At the r²SCAN level, orthorhombic TiNi2CuAl2 [No. 38] shows an a-axis length of 2.781 Å, a cell length b of 4.221 Å and a lattice constant c of 12.93 Å.
According to HSE06, monoclinic Zr4Ti7VMo4 [No. 12] (two solute atoms far from each other) (remark: doubtful: the cells may differ in a second way, such as a distortion that only some of them made, so their differences needn't come from the stated change) has an electronic DOS in a window of about ±0.4 eV centered on the Fermi energy of 1.013 states/eV per atom.
At the r²SCAN level, hexagonal FeCo4Pt (10-10) [No. 191] (6.9 Å slab) shows a WF of 4.32 eV.
At the r²SCAN level, tetragonal Mg12PtIn3 [No. 123] shows an electronic DOS in a window of about ±0.4 eV centered on the Fermi energy of 0.391 states/eV per atom.
According to HSE06, a substitutional Co impurity at the Ni site in tetragonal Y2NiN2 [No. 139] (1 out of 5) has an electronic DOS in a window of about ±0.4 eV centered on the Fermi energy of 0.148 states/eV per atom, a spin polarization near E_F of -27.84 %, a total magnetization of the cell of 1.461 μ_B and a highest spin moment of any atom of 1.844 μ_B.
At the PET-OMat-S (machine-learned potential) level, trigonal CsZnInCl6 [No. 149] shows a volume of 33.1 Å^3/atom.
According to r²SCAN, trigonal Rh2Au3Zn4 (10-10) [No. 164] (11.1 Å slab) has an electronic DOS in a window of about ±0.2 eV centered on the Fermi energy of 0.369 states/eV per atom.
At the vdW-DF-C09 level, rhombohedral Ti4Bi3Sb [No. 146] (remark: doubtful: it includes the strain energy of another functional's geometry) shows a mixing energy relative to TiBi and TiSb in the P213 structure of 5.093 meV atom⁻¹.
According to N12, cubic Cs2SiH6 [No. 225] has a calculated energy gap of 2.45 eV.
At the r²SCAN level, tetragonal BaIrGe (100) [No. 129] (6.3 Å slab) shows a specific surface energy of 0.79 J m-2.
At the PBEsol level, tetragonal V3Cu2 [No. 139] shows a calculated energy gap of 0.00 eV.
At the LDA level, monoclinic CuGeSiP3 (010) [No. 8] (7.5 Å slab) (remark: doubtful: it includes the strain energy of another functional's geometry) shows a specific surface energy of 1.03 J m-2.
At the PBEsol level, tetragonal Ti3Ru2Cu (110) [No. 123] (8.6 Å slab) shows an electronic DOS in a window of about ±0.2 eV centered on the Fermi energy of 0.958 states/eV per atom.
According to r²SCAN, the (10-10) surface of Y2RuIn3 [P63/mmc] (15.0 Å film) has an electronic DOS in a window of about ±0.2 eV centered on the Fermi energy of 0.647 states/eV per atom.
At the MACE-MPA-0 (machine-learned potential) level, a neutral S-on-As antisite in monoclinic La6As2SeS3 [No. 12] (36-atom supercell, elemental reference states) shows a formation enthalpy of -1.04 eV.
According to r²SCAN, orthorhombic CsNaPtAs2 (100) [No. 63] (6.8 Å slab) has a specific surface energy of 0.16 J m-2.